First-principles data

## AlGa2In5Se4Te4 (Pm, #6)
r2SCAN+D3(BJ) results
m_e*: 0.12 mₑ

## B2CaCo4Ga2Sr (C2, #5)
hybrid DFT (HSE06) results
remark: doubtful
m_e*: 0.35 mₑ

## Pb4Se3Sr2Te3 (C2/m, #12)
DFT (r2SCAN) results
m_e*: 0.20 mₑ

## Pb2SSe2Sn2Te (Amm2, #38)
r2SCAN+rVV10+SOC results
m_e*: 0.23 mₑ

## InAlSe3 (R3m), sheet, 1 layer
rVV10 results
m_e*: 0.17 mₑ

## Hf5S8Se2 (C2/m, #12)
HSE06+D3(BJ) results
remark: doubtful
m_e*: 0.59 mₑ

## Cs2CuMnI2Cl4 (Fmmm)
DFT (r2SCAN) results
m_e*: 0.39 mₑ

## Ba4O3 (P-43m, #215)
AM05 results
remark: doubtful: the gap is so narrow that the bands may be inverted
m_e*: 0.27 mₑ

## ClF2GeK (P2_1/m, #11)
DFT (r2SCAN) results
remark: doubtful
m_e*: 2.56 mₑ

## Al2GaO6Sc (R3, #146)
DFT (PBEsol) results
m_e*: 0.44 mₑ

## Ba2O5S (C2, #5)
MN15-L results
m_e*: 1.32 mₑ

## CdHgMgS3 (Imm2, #44)
MS-PBEl results
m_e*: 0.17 mₑ